At the r2SCAN on HSE06 geometries level, a defect pair of Sc at the Si position and vanadium at the Si position in 4H-carborundum (4H polytype, charge +1, spin 1/2, on the quasi-cubic site of Si and the quasi-cubic site of Si, about C1 symmetry, nucleus: C with 4 Si at 1.88 to 1.90 Å, 2.81 Å from the atom with the most spin, the higher in isotropic coupling's size of 2 such) shows a net spin on the atom (in its Voronoi cell) of 0.076 electrons.
At the PBEsol on HSE06 geometries level, F on O's site next to Sc on Hf's site in HfO2 (Pca21) (charge -1, spin 1/2, on the O site with 3 Hf at a mean 2.10 Å, about C1 symmetry, nucleus: Hf with 7 O at 2.04 to 2.26 Å, 5.93 Å from the atom with the most spin) (remark: this charge is never the stable one; the electron may be partly the host's own) shows a net spin on the atom (in its Voronoi cell) of 0.005 electrons.